Calculated properties

Formula, Space group, System, Method, Remark, Result
amorphous InGaZnO4 of low density (4.75 g/cm³), -, "O atom (bonded to 2 In, 1 Ga and 1 Zn; 3.10 Å from the defect) at an O vacancy with one H 4.1 Å away (charge +1; as H on metal; the missing O was bonded to 2 Ga and 1 Zn; the metals nearest to the vacant site are Zn at 2.0 Å, Ga at 2.5 Å, Ga at 3.3 Å, In at 3.6 Å and In at 3.7 Å)", r2SCAN, "not checked against measurements; a learned potential made the glass; includes a lasting rearrangement of the glass; without the cell's charged background, about 0.2 eV higher per unit of positive charge; with the core hole its sign may differ", "O 1s binding energy shift without final-state effects, relative to the O average in the defect-free film 0.52 eV; O 1s binding energy shift without final-state effects, relative to the same atom in the absence of the defect 0.12 eV"
amorphous Ga-Zn mixed oxide with a molar Ga-to-Zn ratio of 1:2, -, "O atom (bonded to 4 Zn; 3.77 Å from the defect) at interstitial H (charge -1; as a hydroxyl; nearest metals Ga at 2.5 Å, Zn at 2.6 Å, Ga at 2.7 Å, Zn at 2.7 Å and Zn at 2.7 Å)", r2SCAN, "not checked against measurements; a learned potential made the glass; metals trap two of the electrons, and in HSE06 such forms are almost never as stable as charge +1; without the cell's charged background, about 0.2 eV higher per unit of positive charge; with the core hole its sign may differ", "O 1s binding energy shift without final-state effects, relative to the O average in the defect-free film -0.13 eV; O 1s binding energy shift without final-state effects, relative to the same atom in the absence of the defect -0.05 eV"
InAl3P4, P-43m, "vanadium (V, which isn't a vacancy) on In's site, an ordered alloy", r2SCAN with HSE06 band edges, this method missed its lab check, highest thermodynamically stable charge state 1 e; lowest stable net charge -1 e
H-Ge(111) surface with each top Ge atom singly terminated, -, "etch step (*Ge)3GeH + F2(g) → (*Ge)2GeHF + *GeF (F2 breaking the Ge-Ge back bond), in-plane cell area of 1.25 nm²", r2SCAN+rVV10, -, ZPE correction to ΔE_rxn (product relative to separated reactants) 0.05 eV